We ran r²SCAN on rhombohedral NbTaLi2O6 [R3, #146] (remark: doubtful: it includes the strain energy of another functional's geometry) and found that its ΔH_mix relative to LiTaO3 (R3c) and LiNbO3 (R3c) is 2.192 meV per atom.